- trigonal NbTiC (space group P3m1, trigonal): PBE heat of formation -0.59 eV/atom
- monoclinic Ag$_{2}$SiTe$_{3}$ (space group Cc, monoclinic): PBEsol heat of formation -0.02 eV/atom
- LiScAuSn (space group F-43m): LDA heat of formation -0.60 eV/atom
- KYBiTaO6 (space group P4mm): LDA (remark: doubtful: it includes the strain energy of another functional's geometry) heat of formation -2.76 eV/atom
- monoclinic In$_{6}$AsSb$_{5}$ (space group Cm, monoclinic): r2SCAN heat of formation -0.26 eV/atom
- Nb2SSe2Te (space group P3m1): LDA heat of formation -0.87 eV/atom
- tetragonal YSc$_{2}$InN$_{4}$ (space group I4/mmm, tetragonal): revPBE heat of formation -1.09 eV/atom
- orthorhombic PdIn$_{3}$ (space group Immm, orthorhombic): PBEsol heat of formation -0.24 eV/atom
- Sr2NI (space group R-3m): PBE heat of formation -1.14 eV/atom
- trigonal Al$_{4}$B$_{4}$N$_{5}$As$_{3}$ (space group P3m1, trigonal): PBE heat of formation -0.32 eV/atom
- monoclinic ordered Ga$_{0.2}$In$_{0.8}$As (space group Cm, monoclinic): PET-OMAD-S (machine-learned potential) heat of formation -0.21 eV/atom
- BVO4 (space group Cmmm): PBEsol heat of formation -1.84 eV/atom
- cubic ZrOSe (space group F$\bar{4}$3m, cubic): MACE-MPA-0 (machine-learned potential) heat of formation -1.47 eV/atom
- tetragonal Cd$_{2}$HfZrO$_{6}$ (space group P4/mmm, tetragonal): r²SCAN+rVV10 (remark: doubtful: it includes the strain energy of another functional's geometry) heat of formation -2.44 eV/atom
- monoclinic Ga$_{2}$Al$_{2}$AsSb$_{3}$ (space group Pm, monoclinic): MACE-MPA-0 (machine-learned potential) heat of formation -0.21 eV/atom
- cubic ordered InSb$_{0.75}$As$_{0.25}$ (space group P$\bar{4}$3m, cubic): LDA heat of formation -0.12 eV/atom
- orthorhombic VSiCSn (space group Pmm2, orthorhombic): PBEsol (remark: not the ground state; doubtful) heat of formation 0.62 eV/atom
- trigonal ordered NbS$_{1.5}$Se$_{0.5}$ (space group P$\bar{3}$m1, trigonal), P$\bar{3}$m1 ordered phase, 20% dissimilar pairs: vdW-DF-C09 (remark: doubtful: it includes the strain energy of another functional's geometry) heat of formation -1.24 eV/atom
- NbWMo2Se8 (space group P3m1): PBE+D3(BJ) heat of formation -0.69 eV/atom
- rhombohedral GaAlO$_{3}$ (space group R3c, rhombohedral): PW91 heat of formation -2.45 eV/atom
- trigonal AuTlS$_{2}$ (space group P3m1, trigonal): SevenNet-0 (machine-learned potential) (remark: doubtful: it includes the strain energy of another functional's geometry) heat of formation -0.08 eV/atom
- tetragonal Fe$_{2}$Pt$_{3}$ (space group I4/mmm, tetragonal): PBE heat of formation -0.23 eV/atom
- monoclinic ordered Mg$_{0.125}$Cd$_{0.875}$O (space group Pm, monoclinic): PBEsol heat of formation -1.21 eV/atom
- tetragonal ScNbGe$_{2}$Te$_{2}$ (space group P4mm, tetragonal): PBEsol heat of formation -0.65 eV/atom